Simulation summary

TiNb2Mn3 (space group P4/mmm), +1% uniaxial strain along [100], other dimensions held | r2SCAN-L | magnetization M: 0.07 Bohr magnetons per atom